GGA-PBEsol predicts that vacancy-ordered double perovskite Cs₂TeBr₆ (Fm-3m) (-0.75% uniaxial strain along [001]) (remark: doubtful) has a harmonic mean of the directional hole effective masses of 1.534 m₀.
GGA-PBEsol gives MgBi₂O₄ (C2/m) a harmonic mean of the directional hole effective masses of 0.891 m₀.